Computed values

A Si atom (in C5H13O2Si; bonded to 2 O and C, and to O of the surface) of the adsorbed product of the step O-H* + Si(nPr)(OMe)3 → O-Si(nPr)(OMe)2* + MeOH on α-cristobalite SiO2(101) with 4.9 single silanols per nm² (coverage 0.61 per nm²) was studied in PBEsol ΔSCF on r2SCAN+rVV10 geometries (remark: not checked against measurements; the product may have lower forms), where its core-level Si 2p3/2 binding-energy shift (relative to Si bonded to 3 O and C in gaseous Si(nPr)(OMe)3) equals 0.77 eV.